Calculated properties

Task: estimate the DFT-r2SCAN result for Be2Li2SiTe5 (space group #5).
Answer: highest hole effective mass in any crystal direction 2.17 mₑ, energy separation to the next band at the valence band maximum 0.19 eV, smallest vertical gap to the next band up among states near the conduction band edge 0.58 eV and smallest separation ΔE_min to the next band for near-edge hole states 0.13 eV

Q: What does r2SCANh give for GeSiSbP3 (space group #62)?
A: The computed electronic band gap is 2.03 eV.

Task: estimate the DD-RSH-CAM with spin-orbit coupling result for RbGeH3 (germylrubidium) (space group #11).
Answer: offset of the lowest direct gap above the band gap calculated with DD-RSH-CAM 0.18 eV

Q: What does DFT-r2SCAN give for BiAuTi6 (space group #200)?
A: The enthalpy of formation is -0.27 eV atom⁻¹.

Task: estimate the a fit to the RPA's screening (on r2SCAN's bands) result for CsNa2BAs2 (space group I4/mmm).
Answer: screening parameter μ 1.07 Å⁻¹

Q: What does DFT-r2SCAN give for Ag3VO4 (silver orthovanadate) (space group #161)?
A: The density is 6.36 g/cc, the signed distance to the hull of all other phases (positive above) is 31 meV atom⁻¹ and the cohesive energy per atom is 4.31 eV atom⁻¹.

Task: estimate the r2SCAN+rVV10 result for ordered GaAs0.75P0.25 (space group #215).
Answer: average effective mass of the heavier carrier 0.37 mₑ

Task: estimate the DFT-r2SCAN result for Na2K5Se (space group #164).
Answer: density 1.16 g/cc, signed distance to the hull of all other phases (positive above) 107 meV atom⁻¹, cohesive energy per atom 1.50 eV atom⁻¹ and N(E_F) 0.50 per eV per atom

Q: What does r2SCAN+rVV10, under hydrostatic pressure give for AlTlLi2S4 (space group #121)?
A: The bulk modulus B under hydrostatic conditions is 47 GPa.

Q: What does DFT-r2SCAN give for ScLiH2O (space group #187)?
A: The V/N is 9.1 Å3/atom.

Task: estimate the r2SCAN+rVV10 result for MnBiS2Br (space group #12).
Answer: V/N 23.2 Å3/atom

Q: What does r2SCAN+rVV10, averaged at 300 K give for LiSbS2 (space group #15)?
A: The ⟨m_h*⟩ is 0.21 mₑ.